First-principles data

Calculations on a free-standing 3.15 nm thick (100) film of PtAl2 in Fm-3m (21 atomic layers, both faces Al-terminated, 300 K, current along [011]) with DFT-r2SCAN (remark: not checked against measurements) yield a ballistic conductance per width (Fermi level shifted by -0.2 eV) of 32.9 G₀/nm, a ballistic conductance per width (Fermi level shifted by -0.1 eV) of 32.3 G₀/nm, a ballistic conductance per width (Fermi level shifted by +0.1 eV) of 31.2 G₀/nm and a ballistic conductance per width (Fermi level shifted by +0.2 eV) of 30.4 G₀/nm.

Calculations on an O atom (bonded to 4 In; 3.75 Å from the defect) at an O vacancy (charge 0; the missing O was bonded to 1 In, 1 Ga and 1 Zn; nearest metals Ga at 1.7 Å, Zn at 1.8 Å, Zn at 2.6 Å, In at 2.9 Å and Ga at 3.7 Å) in a-In–Ga–Zn–O with cation ratio In:Ga:Zn = 2:1:2 with LAK on r2SCAN geometries (remark: such values missed their lab check; a learned potential made the glass) yield a quadrupole coupling C_Q of ¹⁷O of -2.86 MHz.

With rev-vdW-DF2 on r2SCAN+rVV10 geometries, we obtain for the reaction Sn-O + H2O → Sn-OH + H-O of one molecule with one Sn-O bond in ZnSnO3 in the amorphous state (one scissile bond of 2.02 Å picked for a low-energy TS, attacked Sn centre bearing 5 O, departing O bearing 1 Zn and 2 Sn at 117° and 141° to the scissile bond) (remark: the same calculation in r2SCAN+rVV10 missed its lab check on reaction energies; a learned potential made the glass; other bonds change too; the search is unsure in glasses with a metal; the energy may include a settling of the glass) a reaction energy (from the free gas and the empty glass, negative if favourable) of 0.28 eV.

With LAK with a full core hole on r2SCAN geometries, we obtain for an O atom (neighbours Ga at 1.81 Å (which has 4 O), Zn at 1.90 Å (4 O), Zn at 1.95 Å (4 O)) in amorphous InGaZnO4 of low density (5.24 g/cm³) (defect-free, quenched sample 6, 1 eV broadening, energy scale calibrated to ZnO's measured peak) (remark: such values missed their lab check; a learned potential made the glass) an onset of the O K-edge absorption (where the cross-section reaches 0.25 Mb) of 531.89 eV, a centroid of the O K-edge absorption (over 528 to 548 eV) of 538.63 eV, a peak energy of the O K-edge absorption (1st of 3 peaks) of 535.4 eV, a peak energy of the O K-edge absorption (2nd of 3 peaks) of 539.9 eV and a peak energy of the O K-edge absorption (3rd of 3 peaks) of 542.0 eV.

Calculations on polar orthorhombic (Pca21) ZrO2 with Ca on 6.25% of the cation sites and compensating vacancies on 3.12% of the O sites ((001) film at 0% biaxial strain, one quasi-random Zr30Ca2O62 cell) with r2SCAN+rVV10 (remark: the polar phase is strongly distorted) yield an effective coordination number of Ca of 6.9, a mean bond length of Ca of 2.374 Å, an effective coordination number of Zr of 6.6, a mean bond length of Zr of 2.144 Å, an effective coordination number of O of 3.4 and a mean bond length of O of 2.151 Å.

Calculations on bilayer MgBr2 with parallel AbC AbC stacking (atomic planes listed from the bottom, A/B/C for anions and a/b/c for cations) with DFT (LDA) (remark: not checked against measurements) yield a valence band maximum relative to the vacuum above of -7.422 eV and a conduction band minimum relative to the vacuum above of -2.834 eV.

With HISS, we obtain for an O dangling bond, one Ge back-bond, near the GeO2/Ge(110) interface (1.6 Å into the a-GeO2 from interface 1) (remark: one site in one model; shallow levels aren't counted; the defect moves or rebonds away from this site; a nearby site is lower; a lower state of another sort isn't counted; its rebonding leaves an atom further out short of a bond) a stable charge with the Fermi level at the VBM of Ge of 0.00 e and a stable charge with the Fermi level at the CBM of Ge of -1 e.

Calculations on Cl on O's site next to Mg on Ga's site in beta-Ga2O3 in C2/m (charge 0, on the Ga site with 6 O at 1.94 to 2.07 Å and the O site with 3 Ga at 1.84 to 1.94 Å, atom: Ga with 3 O at 1.80 to 1.82 Å and 1 Cl at 2.24 Å, 2.2 Å from the defect) with DFT-r2SCAN yield a Bader charge of Ga (ground state) of 1.86 e and a change in the Bader charge of Ga (from the perfect crystal) of -0.05 e.

Calculations on the transition state of the gas-phase reaction MoH2Cp2 + Si(OH)3(Si(OH)3) → MoH(Si(OH)3)Cp2 + SiH(OH)3 (singlet path; second reactant: a molecular model of an oxygen vacancy, which is an Si-Si bond; surface modeled: silica) with ωB97X-D3(BJ) yield a Mo-H distance (breaking bond) of 1.74 Å, a Mo-H Mayer bond order (breaking bond) of 0.57, a Si-Si distance (breaking bond) of 3.24 Å, a Si-Si Mayer bond order (breaking bond) of 0.04, a Mo-Si distance (forming bond) of 2.46 Å and a Mo-Si Mayer bond order (forming bond) of 0.90.

With DFT-r2SCAN, we obtain for Al on Si's site next to C on Si's site in 3C-SiC in F-43m (in its lowest form at each charge) (remark: not checked against measurements) a relaxation volume (charge -1, Fermi level at the valence band top) of -6.0 Å³, a relaxation volume (charge -1, Fermi level at the conduction band bottom) of -5.6 Å³, a slope of the formation energy with tensile biaxial strain in the (001) plane (charge -1, Fermi level at the valence band top, minimum over orientations) of 100 meV/%, a slope of the formation energy with tensile biaxial strain in the (001) plane (charge -1, Fermi level at the valence band top, maximum over orientations) of 122 meV/%, a slope of the formation energy with tensile strain under uniaxial stress along [110] (charge -1, Fermi level at the valence band top, minimum over orientations) of 47 meV/% and a slope of the formation energy with tensile strain under uniaxial stress along [110] (charge -1, Fermi level at the valence band top, maximum over orientations) of 67 meV/%.

With DFT-r2SCAN, we obtain for vacancy-assisted Si migration in Al3Nb in I4/mmm (Al-site substitutional–vacancy pair, vacancy also on the Al site) a Bader charge of Si (at the transition state) of -1.37 e, a magnetic moment of Si (at the transition state) of 0 μB, a relaxation volume (at the transition state) of -4.6 Å³, a shortest Si-Al distance (at the transition state) of 2.68 Å and a shortest Si-Nb distance (at the transition state) of 2.79 Å.

With RPBE ΔSCF on r2SCAN+rVV10 geometries, we obtain for a C atom (bonded to 2 H and 2 C) of intact adsorbed (3-aminopropyl)triethoxysilane on pristine copper (111) substrate (surface concentration Γ = 0.67 nm⁻²) (remark: not checked against measurements) a core-level C 1s binding-energy shift (relative to C bonded to 2 H and 2 C in gaseous APTES, after adding the adsorbate-free surface's work function) of -0.58 eV.

With RPBE//rev-vdW-DF2, we obtain for the elementary step SiH4* → SiH3* + H* on the Si termination of NbSi2(10-12) at 16.9 nm⁻² Nb precoverage (A = 1.53 nm²) (remark: the surface itself rearranges; counts from the reactant's rearranged layer; the layer is metastable) an energy of the transition state relative to the gas-phase reactant of -1.81 eV.

With DFT-HSE06, we obtain for the Mg(Si)–C(O) complex in α-quartz SiO2 in P3221 (charge-state-specific ground-state geometry) (remark: the spin is unsure; its two charges lie on unlike sites or axes; not checked against measurements) a transition level above valence band (0/-1) of 5.05 eV.

Calculations on Ag on Zn's site next to Li on Zn's site in wurtzite ZnO in P63mc (charge -1, spin 1/2, about Cs symmetry, nucleus: Li with 4 O at 1.92 to 2.09 Å, part of the defect, 2.87 Å from the atom with the most spin) with DFT-HSE06 yield an isotropic ⁷Li hyperfine coupling a of -1.25 MHz, an axial ⁷Li hyperfine coupling b (A∥ = a + 2b) of 1.05 MHz, a quadrupole coupling eQVzz/h of ⁷Li of -0.10 MHz and a net spin on the atom (in its Voronoi cell) of 0.002 electrons.

With PBEsol on r2SCAN+rVV10 geometries, we obtain for an MFM capacitor at 0 V (ferroelectric: Pca21 Hf0.5Zr0.5O2 (111), both electrodes: Ir (111)) (6 cation planes thick, ordered alloy, fcc Ir strained to fit the film, abrupt single-domain model, polarization counted from cubic fluorite, polarized from bottom to top, with one O vacancy in the outermost layer at the bottom interface, one per 45 Å², neutral cell) (remark: not checked against measurements) a vacancy formation energy (relative to O2 at 0 K, uncorrected) of 2.73 eV.